Na$_2$BiInSe$_4$ in P2/m by HSE12s → volume 26 Å³/atom
LaClBrI in R3m by PET-MAD-S 1.6+D3(BJ) (machine-learned potential) → volume 33 Å³/atom
ScRhAu$_2$ in P4/mmm by optB88-vdW → volume 17 Å³/atom
PtPd5GeSi2 in Amm2 by SOGGA11 → volume 15 Å³/atom
MoPt2-type WPt$_2$ by SCAN+rVV10 → volume 15 Å³/atom
Sn$_3$SeS$_5$ in R3, uniaxially strained by -2.25% along [11$\bar{2}$0] by DFT (LDA) → volume 22 Å³/atom
Ta2Ni4Al5Ge in I4/mmm by DFT (r2SCAN) → volume 13 Å³/atom
ordered PbS$_{0.8}$Se$_{0.2}$ in R3m by DFT (LDA) → volume 27 Å³/atom
ZrSe2Br2 in C2/m, -2.4% biaxial strain in the (001) plane by MACE-MPA-0+D3(BJ) (machine-learned potential) → volume 26 Å³/atom
CoCu in Pm$\bar{3}$m by TM → volume 11 Å³/atom
MgPd$_5$ in Cmmm, at a pressure of 1.5 GPa by DFT (PBEsol) → volume 15 Å³/atom
MoSi2-type Au$_2$Al in I4/mmm, (001) biaxial strain, ε = -1% by DFT (r2SCAN) → volume 16 Å³/atom